Computed values

With optB88-vdW, we obtain for monoclinic SiGeS$_2$Se$_2$ (P2$_1$/m) (remark: doubtful: it includes the strain energy of another functional's geometry) a formation energy of -0.32 eV per atom.

With LDA, we obtain for trigonal K$_6$SO$_5$ (P31m) a formation energy of -1.42 eV per atom.

With r2SCAN, we obtain for Cr3Si-type V$_3$As a formation energy of -0.53 eV per atom.

Calculations on cubic W$_3$In (Fm-3m) with PET-MAD-S 1.6 (machine-learned potential) yield a formation energy of 0.59 eV per atom.